{"compound": "MnZr2Se4", "space_group": "C2/m", "method": "Boltzmann equation in the hybrid HSE06", "remark": "without scattering by electrons or spins, k-mesh untested; metallic, and in good metals electrons carry most of the heat; the lattice part leaves out scattering by electrons, so may be too high", "max-to-min anisotropy ratio of the phonon thermal conductivity at 300 K from HSE06 BTE calculations": 1.67, "lowest principal lattice thermal conductivity (LTC) at 300 K from an HSE06 phonon BTE calculation [W/m-K]": 1.55, "κl,avg (HSE06, T = 300 K) [W/m-K]": 1.94}
{"compound": "(110) HfTiSb surface", "space_group": "I4/mmm", "method": "r²SCAN", "work function Φ [eV]": 3.27}
{"compound": "Ru7Ge", "space_group": "Cmmm", "method": "r²SCAN", "cell volume per atom [A^3/atom]": 13.7}
{"compound": "Tl7Pb5", "space_group": "Pmm2", "method": "r²SCAN", "bulk modulus B [GPa]": 35}
{"compound": "xenotime erbium(III) phosphate", "method": "a photodiode's simulation (drift-diffusion, with HSE06's gap and AMSET on r²SCAN's bands)", "product of 3 dB bandwidth and QE [GHz]": 0.00, "quantum efficiency at a wavelength of 248 nm [%]": 0.00}
{"compound": "Ti4NbN4", "space_group": "I4/m", "method": "r²SCAN, from the Fermi surface", "⟨ωp⟩ [eV]": 3.69}
{"compound": "MgCdSn2P4", "space_group": "I-4", "system": "temperature: 300", "method": "derived from AMSET without the carriers' screening of phonons (r²SCAN's bands fitted to HSE06's, with spin-orbit coupling), and from the phonons' Boltzmann equation (r²SCAN+rVV10)", "peak n-type ZT at 600 K with the lattice thermal conductivity scaled from 300 K": 0.070}
{"compound": "Cs2TaCl4F2", "space_group": "C2/m", "method": "r²SCAN+rVV10", "theoretical density [g/cm^3]": 4.08, "energy relative to competing phases [meV atom⁻¹]": 18, "E_coh [eV atom⁻¹]": 4.37}